compound; system; functional; remark; piezoelectric strain coefficient d33 [pm/V]; piezoelectric strain coefficient d31 [pm/V]; piezoelectric strain coefficient d15 [pm/V]; d33,f with in-plane substrate clamping, along c [pm/V]
Sr and Ti co-doped wurtzite GaN (12.5% and 12.5% of cation sites, respectively); cell and ions relaxed to zero stress, one Ga36Sr6Ti6N48 SQS cell, single ferroelectric domain; r2SCAN; the same calculation in r2SCAN+rVV10 missed its lab check; 4.2; -1.8; -3.8; 2.97